First-principles data

At the DFT (PBEsol) level, Ru2Ga3 (I4/mmm) (on the lattice of Ru2Al3) shows a phonon contribution to the basal-plane electrical resistivity at 300 K of 17.52 micro-ohm cm, a c-axis electron-phonon resistivity at 300 K of 39.63 micro-ohm cm, an electron-phonon coupling strength λ of 0.417 and an electronic mean free path at T = 300 K of 7.140 nm.